First-principles data

Compound & Symmetry & Case & Theory & Remark & ²⁷Al Fermi contact coupling A_iso [MHz] & Axial part b of the aluminum-27 hyperfine interaction (A∥ = A_iso + 2b) [MHz] \\
\hline
wurtzite AlN & P63mc & Ge on Al's site next to Sc on Al's site, charge 0, spin 1/2, about C1 symmetry, nucleus: Al with 4 N at 1.88 to 1.90 Å, 5.23 Å from the atom with the most spin & PBEsol on HSE06 geometries & this charge is never the stable one; rough, as it's sensitive to the k-mesh; the isotropic part lacks core polarization & 21.0 & 0.55 \\